## tetragonal AgCuAl2 (space group I-4m2, #119), on the lattice of AgCuZn2
r2SCAN results
in-plane ρ_0 × λ (⊥ c): 8.132 10⁻¹⁶ Ω m²
c-axis resistivity scaling figure of merit (ρ_0λ): 10.38 10⁻¹⁶ Ω m²